FeRh<sub>5</sub>Pd<sub>2</sub> (I4/mmm) by r2SCAN + SOC -> magnetic anisotropy constant 0.18 MJ/m³, magnetic anisotropy energy 0.13 meV per magnetic atom, magnetic anisotropy field 0.80 T
VFe<sub>6</sub>Sn (P4/mmm) by r2SCAN + SOC -> magnetic anisotropy constant 0.74 MJ/m³, magnetic anisotropy energy 0.068 meV per magnetic atom, magnetic anisotropy field 1.3 T, magnetic hardness parameter 0.65, bound on the energy product 433 kJ/m³
MnTe (P2<sub>1</sub>/m) by r2SCAN + SOC -> magnetic anisotropy constant 0.10 MJ/m³, magnetic anisotropy energy 0.035 meV per magnetic atom
TaV2Sb (Ama2) by r2SCAN + SOC -> magnetic anisotropy constant 0.036 MJ/m³, magnetic anisotropy energy 0.015 meV per magnetic atom
ScCo (Pm-3m) by r2SCAN + SOC -> magnetic anisotropy constant -0.55 MJ/m³, magnetic anisotropy energy -0.11 meV per magnetic atom
Rb3Sc3CrSe8 (R-3m) by r2SCAN + SOC -> magnetic anisotropy constant -0.033 MJ/m³, magnetic anisotropy energy -0.086 meV per magnetic atom
ScCoGe (P4/nmm) by r2SCAN + SOC -> magnetic anisotropy constant 0.11 MJ/m³, magnetic anisotropy energy 0.034 meV per magnetic atom
VCrB<sub>3</sub> (Cmcm) by r2SCAN + SOC -> magnetic anisotropy constant 0.027 MJ/m³, magnetic anisotropy energy 0.0068 meV per magnetic atom